First-principles data

| Compound | Symmetry | Case | Method | Result |
|---|---|---|---|---|
| Th3Ga3CsTe3 | P-31m | - | r2SCAN | density 6.95 g/cm³; energy above competing phases -1 meV/atom; cohesive energy 4.52 eV/atom; states at Fermi level 0.21 per eV per atom |
| ZnAgF4 | P21/c | - | r2SCAN | density 5.33 g/cm³; energy above competing phases 25 meV/atom; cohesive energy 3.24 eV/atom |
| HfSc2O5 | C2/c | - | r2SCAN | bulk modulus 184 GPa |
| Ga5SbAs4 | P21 | - | r2SCAN+rVV10 | formation energy -0.37 eV per atom |
| Sr4Ba3Ge13 | P21/m | (001) facet | r2SCAN | work function 1.57 eV |
| ScMn2Fe4In2Sn4 | Cmmm | - | r2SCAN | density 7.89 g/cm³; cohesive energy 3.73 eV/atom; states at Fermi level 0.545 per eV per atom |
| Zr2O | I41/amd | - | r2SCAN | formation energy -1.91 eV per atom |
| Co2PrGe2 | I4/mmm | - | r2SCAN | formation energy -0.53 eV per atom |
| BeCdS2 | Pna21 | - | HSE06 | calculated band gap 3.63 eV |
| CsC5 | C2/m | - | r2SCAN+rVV10 | formation energy -0.05 eV per atom |
| AgBi8Sc7(BO3)16 | P-1 | - | r2SCAN | shear modulus 60 GPa; Young's modulus 157 GPa |
| Ho5Si2B8 | P4/mbm | - | r2SCAN | volume 13.8 Å³ per atom |
| RhMnSm2O6 | P21/c | element: O | r2SCAN | energy of a vacancy of O in a face 3.25 eV |
| Zn2Cd2PSe2I | Pc | - | r2SCAN+rVV10 | net magnetic moment 0.00 μB per atom |
| Cs3BiS3 | P213 | - | HSE06 | calculated band gap 3.30 eV |
| tiemannite (mercury selenide) | - | - | r2SCAN+rVV10, with faces that a learned potential relaxed and DFT didn't | formation energy of a 5 nm particle, from slabs that a learned potential relaxed and DFT didn't -0.160 eV per atom |
| TaAgF8 | P-1 | - | r2SCAN+rVV10 | formation energy -2.52 eV per atom |
| TaSr2N3 | C2/c | - | r2SCAN | density 6.20 g/cm³; energy above competing phases -156 meV/atom; cohesive energy 5.68 eV/atom |
| AlSc3O6 | R3 | - | HSE06 | calculated band gap 6.23 eV |
| V3Ca5O13 | P1 | - | r2SCAN+rVV10 | shear modulus 31 GPa; Young's modulus 83 GPa |
| Ca3SnO | P63/mmc | elements: metals | r2SCAN | energy of the cheapest swap of two unlike atoms 6.47 eV |
| LaNi2Si2 | I4/mmm | - | r2SCAN | density 6.37 g/cm³; energy above competing phases -9 meV/atom; cohesive energy 5.29 eV/atom; states at Fermi level 0.72 per eV per atom |
| V3C2 | R-3c | Cu at infinite dilution | PBEsol | heat of solution of Cu 2.74 eV; heat of solution of Cu at saturation 2.74 eV; change of volume by one atom of Cu 0.4 Å³; excess of the heat at saturation over that from the element 0.00 eV |
| SrPb6Cu2Se2S6 | P1 | - | r2SCAN | volume 25.5 Å³ per atom |